When Na on Ga's site in beta-Ga2O3 (C2/m) (octahedral Ga site, charge -2, no free-carrier scattering, 1e20 defects/cm³) is calculated with PBEsol (partly with r2SCAN force constants) + T-matrix and Boltzmann transport (remark: the same calculation in r2SCAN missed its lab check on dopants that give free carriers; the longest shear waves are probably too slow), the average phonon-defect relaxation rate 1/τ at 1 THz, mass mismatch only is 0.039 ns⁻¹.

When Al,Ga-codoped polar orthorhombic (Pca2_1) Hf₀.₅Zr₀.₅O₂ with Al on 3.12% and Ga on 3.12% of the cation sites and compensating vacancies on 1.56% of the O sites (stress-free, one quasi-random Hf15Zr15AlGaO63 cell) is calculated with r2SCAN+rVV10, the Ga effective coordination number is 5.7, the average bond length of Ga is 2.005 angstrom, the O effective coordination number is 3.3 and the average bond length of O is 2.117 angstrom.

We ran HISS on interstitial molecular O₂ in amorphous In-Ga-Zn-O with In:Ga:Zn of 2:1:3 (remark: a learned potential made the glass; not checked against measurements, and a related check on crystals missed) and found that its standard deviation over sites beside voids of the effective correlation energy U is 0.45 eV.

We ran RPBE//rev-vdW-DF2 on the reaction CH2C(O)CHC(C)O* → CH2C(O)CHCO* + C* on Co(0001) and found that its activation barrier relative to the adsorbed reactant is 0.91 eV.

We ran harmonic transition-state theory on optB88-vdW//rev-vdW-DF2 on the reaction Al(Me-amd)Cl2* → Al(Me-amd)Cl* + Cl* on Al/Sc-terminated Al3Sc(111) (Me-amd: N,N'-dimethylacetamidinate) (remark: the same calculation in rev-vdW-DF2 missed its lab check on barriers; an earlier saddle may be higher) and found that its log10 of the reverse rate constant in s⁻¹ at 300 °C, per site at unit coverages is 9.5 and its base-10 logarithm of the reactive sticking coefficient at 300 °C is 0.0.

When the gas-phase dissociative electron attachment e⁻ + ReO3(NH2) → ReO2(NH2) + O⁻ is calculated with r2SCAN-D4//ωB97X-D3(BJ) (remark: not checked against measurements), the thermochemical threshold at 0 K is 4.78 eV.

We ran harmonic transition-state theory on RPBE//rev-vdW-DF2 on the surface reaction OH(ads) → H(ads) + O(ads) on Al/Rh-terminated RhAl(110) and found that its log10(kf/s⁻¹) at 200 °C is 5.1, its log10(kf/s⁻¹) at 300 °C is 6.5, its log10(kf/s⁻¹) at 400 °C is 7.4 and its log10 of the reverse rate constant in s⁻¹ at 300 °C, per site at unit coverages is 3.0.

When an O atom (bonded to 4 Zn; 3.67 Å from the defect) at an O vacancy (charge +2; the missing O was bonded to 1 Ga and 2 Zn; nearest metals Zn at 2.3 Å, Zn at 2.6 Å, Zn at 2.7 Å, Zn at 2.7 Å and Ga at 3.1 Å) in amorphous Ga-Zn oxide (Ga:Zn = 1:5) is calculated with r²SCAN (remark: such values missed their lab check; a learned potential made the glass; includes a lasting rearrangement of the glass), the oxygen-17 quadrupolar coupling C_Q is 2.21 MHz and the EFG asymmetry parameter η is 0.81.

When a W atom (bonded to 4 O at 1.95 to 2.09 Å and 3 W at 2.67 to 3.29 Å; bonded to the added O; in the electrode's outer plane that the polarization points away from) at interstitial O (in the electrode's outer plane that the polarization points away from) in a stack of orthorhombic Hf₀.₅Zr₀.₅O₂ capacitor with W(001) electrodes and 6.0 excess oxygen atoms per nm² is calculated with LAK ΔSCF on r2SCAN geometries (remark: atoms' shifts narrowly missed their lab check; one small model of the interface; the stack has a lower, rebuilt form), the Fermi-level-referenced W 4f7/2 binding energy (calibrated with one measured line) is 32.61 eV and the ΔEB(W 4f) relative to the electrode-interior average without the defect is 1.57 eV.

We ran r2SCAN with half a core hole on an O atom (neighbours Ga at 1.82 Å (which has 4 O), Ga at 1.91 Å (5 O), In at 2.15 Å (6 O)) in amorphous indium-gallium oxide (3:1 In:Ga) (defect-free, quenched sample 4, 1 eV broadening, energy scale calibrated to ZnO's measured peak) (remark: not checked against measurements; a learned potential made the glass) and found that its X-ray absorption cross-section σ at O K-edge peak 1 of 3 is 1.02 Mb, its σ_peak (O K-edge, 2nd of 3 peaks) is 1.06 Mb and its σ_abs at the 3rd of 3 O K-edge peaks is 0.88 Mb.

We ran PBEsol ΔSCF on r2SCAN+rVV10 geometries on an I atom (bonded to Hf, and to 3 Ir of the surface) of intact adsorbed HfI4 on pristine iridium (111) substrate (coverage 0.98 per nm²) (remark: not checked against measurements; partly dissociated, with a bond stretched by over 18%; at best metastable, as a reacted form is lower) and found that its I 3d5/2 XPS chemical shift referenced to I bonded to Hf in the free HfI₄ molecule after addition of the adsorbate-free surface's work function is -0.64 eV.

We ran r2SCAN ΔSCF on r2SCAN+rVV10 geometries on a surface Zr atom (bonded to 6 O, and to N of the adsorbate; 0.8 Å below the adsorbate-free surface's top heavy atom) beside intact adsorbed SiMe3(NHSiMe3) on bare monoclinic ZrO2(-111) (coverage 0.75 per nm²) (remark: its lab check passed, but had no case like this; at best metastable, as a reacted form is lower; less sure for a transition metal in a compound) and found that its ΔEB(Zr 3d5/2) relative to the substrate line is -0.08 eV, its initial-state Zr 3d5/2 chemical shift referenced to the substrate signal is -0.09 eV and its final-state component of the Zr 3d5/2 CLS (referenced to the substrate line) is 0.01 eV.

We ran RPBE on rescaled r2SCAN geometries on a freestanding 0.18 nm (111) film of Mo (Im-3m) (2 atomic layers) and found that its Fermi-level density of states D(EF) after broadening (EF lying in the energy gap) is 0.000 states/(eV atom).

We ran HSE on carbon-doped HfO₂ in the polar Pca2_1 phase, C on 3.12% of cation sites (stress-free, one quasi-random Hf31CO64 cell) (remark: not checked against measurements) and found that its calculated VBM–CBM gap (counting any defect levels) is 5.64 eV.

When Sc-substituted anatase TiO₂ with 2 Sc on the Ti sublattice and 1 vacancy on the O sublattice per 24 f.u. (lowest arrangement found, stress-free, space group Pmm2, the ideal anatase cell's axes a ≤ b) is calculated with GGA-PBEsol (remark: the same calculation in PBEsol on the r2SCAN+rVV10 structure missed its lab check), the high-frequency dielectric constant along a is 6.51, the ε∞ along b is 6.26 and the optical-frequency dielectric constant for E ∥ c is 5.94.

We ran scalar-relativistic CCSD(T) on the Ne–La pair (neutral atoms, isolated) (lowest electronic state found, relative to the separate atoms) (remark: not checked against measurements) and found that its interatomic potential at 0.2 Å is 9911.9 eV, its interatomic potential at 0.25 Å is 6098.6 eV, its interatomic potential at 0.3 Å is 4045.3 eV, its interatomic potential at 0.35 Å is 2805.4 eV, its interatomic potential at 0.4 Å is 1980.8 eV and its interatomic potential at 0.45 Å is 1428.3 eV.

When boron-doped wurtzite GaN (4.17% of cation sites) ((0001) film at -1% biaxial strain, one quasi-random Ga46B2N48 cell, uniform polarization reversal through the layered hexagonal structure) is calculated with HSE06 on r2SCAN+rVV10 geometries (remark: not checked against measurements), the ferroelectric switching barrier is 574.2 meV per formula unit.

When O-site Sn in free-standing SnO single layer is calculated with dielectric-dependent range-separated hybrid r2SCAN (remark: such values missed their lab check), the (−/2−) double acceptor level above the valence band is 3.74 eV, the (−/2−) double acceptor level below the conduction band is 1.88 eV and the vacuum-aligned ε(-1/-2) is -3.32 eV.

We ran PW6B95-D3(BJ)//ωB97X-D3(BJ) on the metathesis reaction Al(CH₃)₂Cl + AlI₃ → Al(CH₃)ClI + Al(CH₃)I₂ in the gas phase (remark: not checked against measurements) and found that its enthalpy of reaction at 298 K is -10.6 kJ/mol.

When interstitial C at the interfaces of SiO₂ with both polar surfaces of 4H-SiC (3.3 Å into the amorphous SiO2 from interface 1, the Si face, (0001), of 4H-SiC against SiO2, bonded to 1 O + 1 Si at charge +2, bonded to 1 O + 2 Si at charge -2) is calculated with HSE (remark: one site in one model; one charge is only metastable; includes a wider rearrangement of the stack; this method missed its lab check), the vertical transition level for charge -2 to -1 above the VBM of 4H-SiC is 2.77 eV, the energy gained by relaxing the defect in charge state -1 from the geometry of charge state -2 is 1.25 eV and the configuration-coordinate difference ΔQ between the -1 and -2 charge states is 2.7 amu^½ Å.

We ran HISS on a Zn-on-Ga antisite defect (ZnGa) in ZnGaInO₄ (P2/m) (with its cations ordered, net spin 1 μB at charge 0 and 0 μB at charge -1) (remark: such values missed their lab check) and found that its emission FWHM at 0 K for electron capture in charge state 0 is 0.53 eV.

When Br in place of one Zr atom 4.3 Å below the Si-terminated ZrSi2(021) surface (axes c < a < b, Br relaxes off the site) is calculated with r2SCAN+rVV10 on rescaled rev-vdW-DF2 geometries (remark: the same calculation in rev-vdW-DF2 missed its lab check on pure metals; metastable, as a structure with a displaced host atom lies lower; reference state: a host atom moved far off its site), the E_seg (vs. equivalent site 4.6 Å deep, negative when this site is preferred) is 0.87 eV.

We ran binary-encounter-Bethe (BEB) theory on Hartree-Fock orbitals with an ωB97M-V threshold on gaseous GeF2 (name: difluorogermylene) and found that its maximum of the total ionization cross section σ_ion(E) for electron collisions is 4.64 Å².

We ran PBE0-D3(BJ)//ωB97X-D3(BJ) on the pre-reaction complex of the gas-phase ligand exchange AlH(CH₃)₂ + SiH₂I₂ → Al(CH₃)₂I + SiH₃I (singlet) (remark: not checked against measurements) and found that its enthalpy change from the free reactants at 298 K is -36.6 kJ/mol.

When the reaction SiH3(g) + Cl* → SiH3Cl(g) (abstraction by a radical) at a surface Ge atom on Cl-terminated Ge(111) (1.25 nm² cell) is calculated with RPBE//r2SCAN+rVV10 (remark: not checked against measurements; its electronic state is in doubt), the reaction energy to the adsorbed product state, referenced to the separated reactants, before desorption is -1.26 eV and the energy of desorption of the gaseous product is -0.09 eV.

We ran scalar-relativistic Hartree-Fock on the P–Cl pair (neutral atoms, isolated) (lowest electronic state found, relative to the separate atoms) (remark: not checked against measurements) and found that its interatomic potential at 0.15 Å is 9237.7 eV, its interatomic potential at 0.2 Å is 5332.4 eV, its interatomic potential at 0.25 Å is 3355.1 eV, its interatomic potential at 0.3 Å is 2280.5 eV, its interatomic potential at 0.35 Å is 1660.5 eV and its interatomic potential at 0.4 Å is 1209.3 eV.

We ran rev-vdW-DF2//r2SCAN+rVV10 on the reaction Hf* + 4 F* + Hhfac(g) → Hf vacancy + HfF3(hfac)(g) + HF(g) at a top Hf atom (originally bonded to 6 F) on HfOF₂ in the amorphous phase (1.39 nm² cell) (remark: r2SCAN+rVV10 missed its lab check on which materials etch; one site of one small amorphous model) and found that its overall reaction energy per removed atom is 2.24 eV.

When the gas-phase reaction AlH2(NHtBu) → AlH + tBuNH2 is calculated with PBE0-D3(BJ) (remark: not checked against measurements), the reaction enthalpy at 298 K is 212.4 kJ/mol and the entropy of reaction at 298 K and 1 bar is 142 J/(mol K).

We ran r²SCAN on a defect pair of interstitial C and interstitial C (Cᵢ–Cᵢ) in cubic diamond (C) (charge +1, C2h symmetry, local vibrational mode: the 2nd highest of 5 found about its light atoms, shared by the defect's C and C) (remark: the defect has a further local mode, which wasn't calculated) and found that its E_kin(atom)/E_kin(mode) for the other of the two C atoms in the defect is 0.28, its proportion of the vibrational mode's kinetic energy carried by one atom of the defect's carbon pair is 0.28, its fraction of the mode's kinetic energy on one C atom 1.33 Å from the defect C (largest among 4 such atoms) is 0.11, its mode kinetic energy fraction on the 2nd largest contributor of the 4 C neighbors 1.33 Å from the defect's C is 0.11, its KE_atom/KE_mode for C at 1.33 Å from the defect C (rank 3 of 4 such atoms, largest share first) is 0.10 and its weight in the mode's kinetic energy distribution (KED) of a single C at 1.33 Å from the defect C, 4th highest of 4 such atoms is 0.10.

When the reaction O-AlMe2* → O-Al(CH2)* + CH4 (hydrogen transfer between ligands; following O-H* + AlMe3 → O-AlMe2* + CH4; the grafted Al is bonded to one O and one OH of the surface) on alpha-cristobalite SiO₂ (101) surface, single silanol coverage 4.9 /nm² (1.63 nm² cell) is calculated with transition-state theory on ωB97M-V//r2SCAN+rVV10 (remark: not checked against measurements; a lower path may exist), the log10 of k in 1/s for the activated step at a temperature of 100 °C is -31.7, the log10 of k in 1/s for the activated step at a temperature of 200 °C is -22.2, the log10 of k in 1/s for the activated step at a temperature of 300 °C is -16.0 and the log10 of k in 1/s for the activated step at a temperature of 400 °C is -11.7.

When Hf(HCl)(NH₂)Cl₃ on the Hf/N-terminated (100) surface of HfN is calculated with rev-vdW-DF2 (remark: the program warned about an electronic state; some starts fell apart, so it may be short-lived), the q_ads (Bader) is -0.87 e, the work-function difference between the surface with and without the adsorbate, one adsorbate per 1.03 nm² is 0.00 eV and the upper end of the adsorbate's harmonic vibrational spectrum is 3410 cm^-1.

When the etch step (*Si)2(*SiF)GeF + F2(g) → (*Si)2GeF2 + *SiF2 (F2 breaking the Ge-Si dimer bond) on Si₀.₅Ge₀.₅(100)-(2×1) surface, each dimer atom capped by one F (at a site where one Ge atom starts bonded to F at 1.74, Si at 2.40, Si at 2.41, Si at 2.46 Å, 1.22 nm² cell) is calculated with HSE06-D3(BJ)//r2SCAN+rVV10 (remark: not checked against measurements; one random arrangement of the alloy), the reaction energy from the separated reactants to the product is -7.41 eV.